{"compound": "the reaction HCOOH* → COOH* + H* on Ru(0001) precovered with 1.9 (Cp) per nm²", "system": "1.59 nm² cell", "method": "harmonic transition-state theory on r²SCAN+rVV10//rev-vdW-DF2", "remark": "the same calculation in rev-vdW-DF2 missed its lab check on clean surfaces' barriers", "lg(k_fwd/s⁻¹) at 200 °C": 13.0, "lg(k_fwd/s⁻¹) at 300 °C": 13.1, "lg(k_fwd/s⁻¹) at 400 °C": 13.1, "log10 of the reverse rate constant in s⁻¹ at 300 °C, per site at unit coverages": 3.6}
{"compound": "chd* → cyclo[CH2CHCHCHCHCH]* + H* on the (110) facet of Mo precovered with 8.0 Cl per square nanometre", "system": "1.12 nm² cell, chd: 1,3-cyclohexadiene", "method": "harmonic transition-state theory on r²SCAN+rVV10//rev-vdW-DF2", "remark": "the same calculation in rev-vdW-DF2 missed its lab check on clean surfaces' barriers; the barrier may be too low, as DFT didn't follow the whole path; may be too fast, as any rise to the separated fragments isn't counted", "lg(k_fwd/s⁻¹) at 200 °C": 0.0, "lg(k_fwd/s⁻¹) at 300 °C": 2.1, "lg(k_fwd/s⁻¹) at 400 °C": 3.6, "common logarithm of the reaction probability per surface collision from the gas phase at 300 °C, layer blocking not included": -10.3}